Computed values

Within DFT (r2SCAN), Si substituting for C at the Si-core vacancy-type Frank partial dislocation in SiC in P63mc (4H polytype, Burgers vector 1/4[0001], line along ⟨11-20⟩, fault plane (0001), lowest core structure found, one defect per 12.3 Å of line) is found to have a Si nearest-neighbour distance at the dislocation core (q = 0) of 2.22 angstrom, a Löwdin charge on Si at the dislocation core in charge state 0 of -0.15 e, a lowest-energy site to core center distance (q = 0) of 2.6 angstrom and a Voronoi excess volume, before segregation, of its most favourable core site at charge 0 of 19.3 %. Within r2SCAN-D4//ωB97X-D3(BJ), gaseous Ti(CH2tBu)Cl3 (name: trichloro(neopentyl)titanium) (remark: not checked against measurements; the ion is at best metastable) is found to have an adiabatic IE of 8.73 eV. Within r2SCAN+rVV10, a single adsorbed aluminum atom on (0001)-oriented cobalt strained 3% in biaxial tension (remark: this method missed its lab check on metal adatoms) is found to have an adatom adsorption energy, E_ads = E(slab+atom) − E(slab) − E(atom) of -3.912 eV. substitutional Sb on the Si site 4.6 Å below the Si/Ti-terminated C54-TiSi2(131) surface (axes a < b < c) was studied in BEEF-vdW on rescaled rev-vdW-DF2 geometries (remark: the same calculation in rev-vdW-DF2 missed its lab check on pure metals), where its ΔE for host + SbH3(g) → host with Sb in place of one Si + 3/2 H2(g) + Si(s) equals -0.13 eV. Within rev-vdW-DF2, Cu interstitial within a freestanding 1T-PtSe2 monolayer is found to have a favoured charge state q for E_F in the middle of the gap of 0.00 e. Si_{i}–B_{Si} in Si (net spin 1 μB at charge 0 and 0 μB at charge -1) was studied in hybrid DFT (HSE06) (remark: one charge is never the lowest (negative U)), where its E(0/-1) - E_VBM equals 0.79 eV and its E_CBM - E(0/-1) equals 0.35 eV. Al_{Ge}–Al_{Ge} in Ge (net spin 0 μB at charge 0 and 1 μB at charge -1) was studied in HISS (remark: a lower electronic state was found; the pair isn't bound at some charges; such values missed their lab check), where its vertical emission energy for radiative electron capture at charge state 0 equals 0.74 eV and its vertical excitation energy from the VBM to the defect level, initial charge state 0 equals 0.33 eV. SiClF3* → SiClF2* + F* on Si-terminated ZrSi2(021) (c < a < b) was studied in r2SCAN+rVV10//rev-vdW-DF2 (remark: not checked against measurements), where its ΔE of reaction with adsorbates at infinite separation equals -0.94 eV. Within rev-vdW-DF2, the reaction Ni(Me-amd)2(g) + 4 NH3(g) → Ni(s) + 8 HCN(g) + 11 H2(g) (Me-amd: N,N'-dimethylacetamidinate) (remark: this method missed its lab check, putting depositions too far uphill) is found to have a reaction energy from total electronic energies of 15.25 eV, a free energy of reaction, ΔG_r, at 200 °C and a partial pressure of 1 bar for each gas of 3.47 eV, a free energy of reaction, ΔG_r, at 300 °C and a partial pressure of 1 bar for each gas of 1.58 eV and a free energy of reaction, ΔG_r, at 400 °C and a partial pressure of 1 bar for each gas of -0.32 eV. a ferroelectric Pca2_1 Hf0.5Zr0.5O2(001) film sandwiched between Mo(110) electrodes under short-circuit conditions (8 cation planes thick, ordered alloy, bcc Mo strained to fit the film, abrupt single-domain model, polarization counted from cubic fluorite, with 1/2 N added for each outermost cation at its top interface, at the top electrode) was studied in TASK on r2SCAN+rVV10 geometries (remark: the same calculation in r2SCAN+rVV10 missed its lab check; includes any change in the interface's bonding), where its change in the interfacial barrier E_C − E_F on ferroelectric switching (P away from minus toward the electrode) equals -0.26 eV. Within rev-vdW-DF2, the reaction Al(CH3CH(CH2)CH3)2(CH3)* → Al(CH3CH(CH2)CH3)(CH3)* + CH3CH(CH2)CH3* on Al-terminated D023-ZrAl3(110) (remark: this method puts whole depositions too far uphill) is found to have a ΔE of reaction with adsorbates at infinite separation of -0.13 eV. Reacted H2O2 (split into 2 × OH (on La)) on clean h-La2O3(0001) surface (coverage 0.83 per nm²) was studied in r2SCAN on r2SCAN+rVV10 geometries (remark: other products may be lower), where its change in vacuum level on adsorption (after minus before) equals -0.11 eV.